| Compound | Symmetry | Case | Functional | Remark | Result |
|---|---|---|---|---|---|
| Cu₃Al | Pmmn, #59 | V_Cu, with lattice parameters ordered a < b | DFT (r2SCAN) | not checked against measurements | migration volume (along a) 2.4 Å³; Vineyard attempt frequency (along a) 5.7 THz; magnitude of the saddle's imaginary frequency (along a) 2.9 THz |
| diamond-cubic germanium | - | Niᵢ, each chemical potential set to the energy per atom of the pure element | rev-vdW-DF2 with HSE06 band edges | an unsure finite-size correction; a lower state may be missing; not checked against measurements | formation energy with Fermi level in mid gap 1.38 eV; most stable charge with Fermi level in mid gap 0.00 e |
| CHNH2 adsorbed on Si-terminated CoSi2(111) | - | - | optB88-vdW//rev-vdW-DF2 | the same calculation in rev-vdW-DF2 missed its lab check | formation energy (against CH4(g), NH3(g) and H2(g)) 1.25 eV |
| OsAl | Pm3̄m, #221 | Osᵢ, interstitial void site, not a split interstitial, lowest-energy configuration found | PBEsol + dilute-defect thermodynamics | not checked against measurements; uses lower magnetic states in which it wasn't relaxed | effective (Arrhenius) formation energy at 300 °C (stoichiometric crystal) 6.29 eV; effective (Arrhenius) formation energy at 300 °C (0.2 at.% excess Al) 6.84 eV; effective (Arrhenius) formation energy at 300 °C (0.2 at.% excess Os) 5.73 eV |
| hydroxylated monoclinic HfO2(-111), with 2.3 terminal OH and 2.3 bridging OH per nm² | - | C atom (bonded to 2 C and F) of intact adsorbed hexafluorobutadiene, coverage 0.76 per nm² | PBEsol ΔSCF on r²SCAN+rVV10 geometries | its lab check passed, but had no case like this; a bond of the surface opens | core-level C 1s binding energy (from the vacuum level of the adsorbate-free surface, calibrated to one measured line) 292.19 eV |
| the reaction Ti(CH3)(Cp)* → Ti(Cp)* + CH3* on Si-terminated C54-TiSi2(111) | - | - | rev-vdW-DF2 | this method puts whole depositions too far uphill | reaction energy (each species adsorbed separately) -1.15 eV |
| Ru | P63/mmc | Sc on Ru's site at the I1 stacking fault on (0001) | PBEsol on r²SCAN geometries | not checked against measurements; the reference site may not be converged | segregation energy (on the site nearest the fault plane, negative if bound) -0.361 eV |
| gaseous Ru(Me-amd)2 | - | Me-amd: N,N'-dimethylacetamidinato | PBE0-D3(BJ) | - | dipole moment 0.01 D; HOMO energy -4.71 eV; theoretical HOMO-LUMO gap 3.70 eV; zero-point energy 688.0 kJ/mol; standard entropy at 298 K 580 J/(mol K); harmonic wavenumber of the strongest infrared band 1578 cm-1 |
| β-gallium sesquioxide | C2/m, #12 | Gaᵢ, most stable geometry for each charge state | hybrid DFT (HSE06) | not checked against measurements | lowest principal value of the elastic dipole (positive if it expands the crystal) (charge +1, Fermi level at the valence band top) 19.1 eV; middle principal value of the elastic dipole (positive if it expands the crystal) (charge +1, Fermi level at the valence band top) 21.2 eV; highest principal value of the elastic dipole (positive if it expands the crystal) (charge +1, Fermi level at the valence band top) 25.2 eV |
| the gas-phase dissociation ZnEt(NHMe) → Zn(NHMe) + C2H5 | - | - | PBE0-D3(BJ)//ωB97X-D3(BJ) | not checked against measurements | bond dissociation energy at 0 K 2.84 eV |
| copper (Cu) | Fm3̄m, #225 | substitutional Ta on the Cu site at the maximum of the generalized stacking fault energy (GSFE) curve for 1/2[11̄0] slip on the (110) plane | DFT (r2SCAN) | - | Bader charge of Ta (on the site nearest the fault plane) 1.22 e; distance from Ta to its nearest atom (on the site nearest the fault plane) 2.442 Å; Bader charge of Ta (far from the fault) 1.18 e; distance from Ta to its nearest atom (far from the fault) 2.581 Å; relaxation volume (far from the fault) 7.8 Å³ |
| YNi₄B | P6/mmm, #191 | - | RPBE | not checked against measurements | electron-phonon coupling constant λ 0.187; transport electron-phonon coupling constant λ_tr (along a) 0.182; transport electron-phonon coupling constant λ_tr (along c) 0.185; logarithmic average phonon energy ω_log 18.5 meV |